DFT results

NbRh2Cu in Fm-3m | LDA | DOS within ~0.2 eV of EF 0.268 states/eV per atom | Fermi velocity averaged over the Fermi surface 4.661 10⁵ m/s
niobium cadmium chloride NbCdCl4 in C2/m | HSE06+D3(BJ) | DOS within ~0.2 eV of EF 0.144 states/eV per atom
Zn3Sc2Os in P4/mmm | r2SCAN+SOC (remark: doubtful) | DOS within ~0.2 eV of EF 0.333 states/eV per atom
CaAg2La intermetallic in Fm-3m, fixed CaMg2La cell | r²SCAN | DOS within ~0.2 eV of EF 0.886 states/eV per atom | Fermi velocity averaged over the Fermi surface 4.234 10⁵ m/s
Zr6WPt intermetallic in I4/mmm, under 4.5 GPa pressure | AM05 | DOS within ~0.2 eV of EF 1.036 states/eV per atom
L11 PtCu in R-3m | SCAN | DOS within ~0.2 eV of EF 0.414 states/eV per atom | Fermi velocity averaged over the Fermi surface 7.556 10⁵ m/s
In2HfZn3 intermetallic in P4/mmm | HSE | DOS within ~0.2 eV of EF 0.344 states/eV per atom
palladium nickel antimonide PdNiSb in F-43m | MS2 | DOS within ~0.2 eV of EF 0.615 states/eV per atom | Fermi velocity averaged over the Fermi surface 7.048 10⁵ m/s
magnesium hafnium indium carbide MgHf4InC2 in P-6m2 | LDA | DOS within ~0.2 eV of EF 0.511 states/eV per atom
Zr4C3N in Pm-3m, on the lattice of Ti4C3N | GGA-PBEsol | DOS within ~0.2 eV of EF 0.170 states/eV per atom
magnesium palladium antimonide Mg2Pd3Sb in P-3m1 | HSE | DOS within ~0.2 eV of EF 0.300 states/eV per atom
hafnium rhodium phosphide HfRhP in P-62m | vdW-DF3-opt1 | DOS within ~0.2 eV of EF 0.405 states/eV per atom
nickel copper carbide Ni6Cu2C in Fm-3m | HSE | DOS within ~0.2 eV of EF 0.321 states/eV per atom
CaZn3Ga in I4mm | GGA-PBEsol | DOS within ~0.2 eV of EF 0.384 states/eV per atom | Hill-averaged shear modulus GH 27.40 GPa | polycrystalline Young's modulus (Hill) 72.03 GPa | elastic modulus C11 96.39 GPa | elastic modulus C12 36.68 GPa | elastic modulus C13 55.08 GPa
strontium gallium silicide SrGa3Si in I4mm, fixed SrAl3Si cell | LAK (remark: doubtful) | DOS within ~0.2 eV of EF 0.244 states/eV per atom
TiAgSn intermetallic in F-43m, fixed ScAgSn cell | OFR2 | DOS within ~0.2 eV of EF 1.468 states/eV per atom | Fermi velocity averaged over the Fermi surface 1.107 10⁵ m/s | near-EF spin polarization 84.35 % | largest single-site spin moment (m_max) 0.802 μB